Calculated properties

Crystal	Symmetry	Case	Method	Remark	Result
Co3NiSi4	P21	+4.5% biaxial strain in the (100) plane, other dimensions held	r2SCAN	doubtful: the average over energy may be far from the value at the Fermi level itself, and can even change the other way	DOS near E_F (about ±0.4 eV) 0.406 states/eV per atom
Nb3Al3C5	P63/mmc	-	PBEsol	-	DOS near E_F (about ±0.4 eV) 0.300 states/eV per atom
Ti2RuIrO8	Cmm2	uniaxial strain ε = -1% along [010]	LDA	-	DOS near E_F (about ±0.4 eV) 0.457 states/eV per atom; largest single-site spin moment (m_max) 0.002 Bohr magnetons
TaMoSe4	P-3m1	+1.5% biaxial strain in the (0001) plane	r²SCAN+rVV10	doubtful	DOS near E_F (about ±0.4 eV) 0.334 states/eV per atom
ordered W0.5Mo0.5Te2	P21/m	uniaxial strain ε = -2.4% along [010]	RPBE	-	DOS near E_F (about ±0.4 eV) 0.306 states/eV per atom
Cu2PBr	P-6m2	-	optB88-vdW	-	DOS near E_F (about ±0.4 eV) 0.371 states/eV per atom
ordered Hf0.2Ti0.8Se2	P-3m1	-	PBE	-	DOS near E_F (about ±0.4 eV) 0.292 states/eV per atom
NdMo6Te8	R-3	-	PBEsol	-	DOS near E_F (about ±0.4 eV) 0.663 states/eV per atom; degree of spin polarisation around E_F 50.47 %; largest single-site spin moment (m_max) 3.158 Bohr magnetons
ordered PtPdGe0.5Si1.5	Pm	-	r2SCAN	-	DOS near E_F (about ±0.4 eV) 0.245 states/eV per atom
Pb6C5Ge	P3m1	external pressure of 4.5 GPa	PBEsol	doubtful	DOS near E_F (about ±0.4 eV) 0.194 states/eV per atom
FeCo2B	Pnma	-	SCAN	-	DOS near E_F (about ±0.4 eV) 0.649 states/eV per atom; degree of spin polarisation around E_F -58.06 %; largest single-site spin moment (m_max) 2.757 Bohr magnetons
ordered Ta0.5Nb0.5C	C2/m	same cell size and shape as TaWC2	LDA	-	DOS near E_F (about ±0.4 eV) 0.336 states/eV per atom